Calculated properties

1. one Y atom on free-standing monolayer h-BN with a single B vacancy whose 3 rim atoms are replaced by O, where it lands, in a periodic sheet of 71 atoms: HSE06+rVV10 on r2SCAN+rVV10 geometries highest filled level relative to the vacuum (on the atom's side) -3.33 eV, lowest empty level relative to the vacuum (on the atom's side) -1.80 eV
2. one Ir atom on unsupported 1H-MoS$_{2}$ monolayer at 6% biaxial tensile strain with a closest pair of S vacancies split between the two faces, adsorbed state, 79-atom supercell of the sheet: r2SCAN+rVV10 highest filled level relative to the vacuum (on the atom's side) -5.82 eV, lowest empty level relative to the vacuum (on the atom's side) -5.50 eV
3. single cesium adatom on suspended monolayer MoS$_{2}$ (1H polytype) without defects, adsorbed state, 81-atom supercell of the sheet: HSE06+rVV10 on r2SCAN+rVV10 geometries (remark: the spin state depends on the k-mesh) highest filled level relative to the vacuum (on the atom's side) -3.27 eV, lowest empty level relative to the vacuum (on the atom's side) -2.99 eV
4. one antimony atom on an unsupported, defect-free monolayer of 1T-ZrS$_{2}$, adsorbed state, 48-atom supercell of the sheet: HSE06+rVV10 on r2SCAN+rVV10 geometries (remark: the spin state depends on the k-mesh) highest filled level relative to the vacuum (on the atom's side) -4.96 eV, lowest empty level relative to the vacuum (on the atom's side) -4.70 eV
5. Sc single atom + V_Se(top) in free-standing 1H-MoSe$_{2}$ monolayer, adsorption from the upper side, 80 sheet atoms per supercell: HSE06+rVV10 on r2SCAN+rVV10 geometries highest filled level relative to the vacuum (on the atom's side) -5.20 eV, lowest empty level relative to the vacuum (on the atom's side) -4.10 eV
6. lone Pt atom on a substrate-free pristine GaSe single layer, adsorbed state, 64-atom supercell of the sheet: r2SCAN+rVV10 highest filled level relative to the vacuum (on the atom's side) -5.76 eV, lowest empty level relative to the vacuum (on the atom's side) -3.88 eV
7. one rhenium atom on an unsupported, defect-free monolayer of 1T-HfS$_{2}$, adsorbed state, 48-atom supercell of the sheet: HSE06+rVV10 on r2SCAN+rVV10 geometries highest filled level relative to the vacuum (on the atom's side) -5.76 eV, lowest empty level relative to the vacuum (on the atom's side) -4.85 eV
8. free-standing monolayer 1H-MoS2 with one S vacancy in the upper face, laterally periodic 80-atom layer: r2SCAN+rVV10 highest filled level relative to the vacuum (upper face) -6.08 eV, lowest empty level relative to the vacuum (upper face) -4.83 eV
9. lone zirconium atom on a free-standing one-layer 1T-PtSe$_{2}$ membrane with one missing Se atom in the top face, adsorption from the upper side, 47 sheet atoms per supercell: r2SCAN+rVV10 highest filled level relative to the vacuum (on the atom's side) -5.49 eV, lowest empty level relative to the vacuum (on the atom's side) -4.07 eV
10. one Ag atom on free-standing monolayer 1H-WS2 with one S vacancy in the upper face, where it lands from above, in a periodic sheet of 80 atoms: HSE06+rVV10 on r2SCAN+rVV10 geometries highest filled level relative to the vacuum (on the atom's side) -4.95 eV, lowest empty level relative to the vacuum (on the atom's side) -4.11 eV
11. single In atom on freestanding 1H-WSe$_{2}$ monolayer with two adjacent Se column vacancies (four Se atoms missing), adsorbed state, 77-atom supercell of the sheet: HSE06+rVV10 on r2SCAN+rVV10 geometries highest filled level relative to the vacuum (on the atom's side) -5.30 eV, lowest empty level relative to the vacuum (on the atom's side) -4.40 eV
12. free-standing monolayer h-BN with a four-atom hole (one N and its three neighbours), laterally periodic 68-atom layer: r2SCAN+rVV10 highest filled level relative to the vacuum -5.93 eV, lowest empty level relative to the vacuum -3.62 eV
13. one Pd atom on free-standing monolayer 1H-MoSe2 with two Se vacancies, one in each face and as close as they can be, where it lands, in a periodic sheet of 79 atoms: r2SCAN+rVV10 highest filled level relative to the vacuum (on the atom's side) -5.47 eV, lowest empty level relative to the vacuum (on the atom's side) -4.26 eV
14. single Au adatom on freestanding single-layer h-BN with an B-centred tetravacancy (central B and its three neighbours removed), adsorbed state, 68-atom supercell of the sheet: HSE06+rVV10 on r2SCAN+rVV10 geometries highest filled level relative to the vacuum (on the atom's side) -4.17 eV, lowest empty level relative to the vacuum (on the atom's side) -2.43 eV
15. one Ir atom on free-standing monolayer 1H-WS2 with O in place of one S of the upper face, where it lands from above, in a periodic sheet of 81 atoms: HSE06+rVV10 on r2SCAN+rVV10 geometries highest filled level relative to the vacuum (on the atom's side) -5.67 eV, lowest empty level relative to the vacuum (on the atom's side) -4.42 eV
16. single Pt atom on freestanding 1H-MoSe$_{2}$ monolayer with two adjacent Se column vacancies (four Se atoms missing), adsorbed state, 77-atom supercell of the sheet: r2SCAN+rVV10 highest filled level relative to the vacuum (on the atom's side) -5.36 eV, lowest empty level relative to the vacuum (on the atom's side) -4.82 eV
17. one copper atom on an unsupported, defect-free monolayer of 1T-PtS$_{2}$, adsorbed state, 48-atom supercell of the sheet: r2SCAN+rVV10 (remark: the spin state depends on the k-mesh) highest filled level relative to the vacuum (on the atom's side) -5.17 eV, lowest empty level relative to the vacuum (on the atom's side) -4.84 eV
18. one Cu atom on free-standing monolayer 1H-WS2 with O in place of one S of the upper face, where it lands from above, in a periodic sheet of 81 atoms: HSE06+rVV10 on r2SCAN+rVV10 geometries highest filled level relative to the vacuum (on the atom's side) -4.26 eV, lowest empty level relative to the vacuum (on the atom's side) -3.85 eV
19. one cobalt atom on an unsupported, defect-free monolayer of 1T-PtS$_{2}$, adsorbed state, 48-atom supercell of the sheet: r2SCAN+rVV10 (remark: the spin state depends on the k-mesh) highest filled level relative to the vacuum (on the atom's side) -4.78 eV, lowest empty level relative to the vacuum (on the atom's side) -4.54 eV
20. one Sn atom on a free-standing 1H-WSe$_{2}$ sheet with an O impurity on one Se site of the upper surface, adsorption from the upper side, 81 sheet atoms per supercell: r2SCAN+rVV10 highest filled level relative to the vacuum (on the atom's side) -4.15 eV, lowest empty level relative to the vacuum (on the atom's side) -3.68 eV
21. one Ni atom on free-standing monolayer 1H-MoS2 with a vacancy of one Mo and all its six S neighbours, where it lands, in a periodic sheet of 74 atoms: r2SCAN+rVV10 highest filled level relative to the vacuum (on the atom's side) -5.86 eV, lowest empty level relative to the vacuum (on the atom's side) -5.47 eV
22. lone manganese adatom on suspended monolayer 1H-WSe$_{2}$ with a tungsten monovacancy, adsorption from the upper side, 80 sheet atoms per supercell: HSE06+rVV10 on r2SCAN+rVV10 geometries highest filled level relative to the vacuum (on the atom's side) -5.14 eV, lowest empty level relative to the vacuum (on the atom's side) -4.27 eV
23. Sn/1H-MoSe$_{2}$ free-standing monolayer with one Se2 double vacancy, both Se atoms of a column removed (one Sn atom), adsorbed state, 79-atom supercell of the sheet: HSE06+rVV10 on r2SCAN+rVV10 geometries highest filled level relative to the vacuum (on the atom's side) -5.37 eV, lowest empty level relative to the vacuum (on the atom's side) -4.37 eV
24. one Ag atom on a free-standing 1H-WSe$_{2}$ sheet with an O impurity on one Se site of the upper surface, adsorption from the upper side, 81 sheet atoms per supercell: HSE06+rVV10 on r2SCAN+rVV10 geometries highest filled level relative to the vacuum (on the atom's side) -4.39 eV, lowest empty level relative to the vacuum (on the atom's side) -3.62 eV
25. one magnesium atom on an unsupported, defect-free monolayer of 1T-HfSe$_{2}$, adsorbed state, 48-atom supercell of the sheet: r2SCAN+rVV10 (remark: the spin state depends on the k-mesh) highest filled level relative to the vacuum (on the atom's side) -4.47 eV, lowest empty level relative to the vacuum (on the atom's side) -4.40 eV
26. one Bi atom on free-standing monolayer h-BN with a divacancy, where it lands, in a periodic sheet of 70 atoms: HSE06+rVV10 on r2SCAN+rVV10 geometries highest filled level relative to the vacuum (on the atom's side) -4.64 eV, lowest empty level relative to the vacuum (on the atom's side) -2.98 eV
27. one Al adatom on free-standing monolayer h-BN with a four-atom hole (one N and its three neighbours) whose 6 rim atoms are replaced by O, adsorbed state, 68-atom supercell of the sheet: r2SCAN+rVV10 highest filled level relative to the vacuum (on the atom's side) -2.52 eV, lowest empty level relative to the vacuum (on the atom's side) -1.57 eV
28. single tin adatom on suspended monolayer WS$_{2}$ (1H polytype) without defects, adsorbed state, 81-atom supercell of the sheet: HSE06+rVV10 on r2SCAN+rVV10 geometries highest filled level relative to the vacuum (on the atom's side) -4.77 eV, lowest empty level relative to the vacuum (on the atom's side) -3.78 eV
29. single gold adatom on suspended monolayer MoTe$_{2}$ (1H polytype) without defects, adsorbed state, 63-atom supercell of the sheet: HSE06+rVV10 on r2SCAN+rVV10 geometries highest filled level relative to the vacuum (on the atom's side) -4.87 eV, lowest empty level relative to the vacuum (on the atom's side) -4.17 eV
30. single Pb atom on suspended 1H-MoS$_{2}$ monolayer with a 21.8° 5-7 tilt grain boundary having S-S bonds, adsorbed state, 120-atom supercell of the sheet: HSE06+rVV10 on r2SCAN+rVV10 geometries (remark: the cell has a second, opposite boundary; the spin state depends on the k-mesh) highest filled level relative to the vacuum (on the atom's side) -5.37 eV, lowest empty level relative to the vacuum (on the atom's side) -4.98 eV
31. single Ni atom on freestanding 1T-HfS$_{2}$ monolayer with two S vacancies at nearest sites on opposite faces, adsorbed state, 46-atom supercell of the sheet: r2SCAN+rVV10 (remark: the spin state depends on the k-mesh) highest filled level relative to the vacuum (on the atom's side) -5.08 eV, lowest empty level relative to the vacuum (on the atom's side) -4.97 eV
32. one Ir atom on free-standing pristine monolayer InSe, where it lands, in a periodic sheet of 64 atoms: r2SCAN+rVV10 highest filled level relative to the vacuum (on the atom's side) -5.49 eV, lowest empty level relative to the vacuum (on the atom's side) -4.56 eV